DFT results

Crystal	Space group	System	Theory	DOS within ~0.4 eV of EF [states/eV per atom]
1T-titanium disulfide	P3̄m1, #164	neutral Ti interstitial, +3% biaxial strain in the (0001) plane, 27-atom supercell	LDA	0.487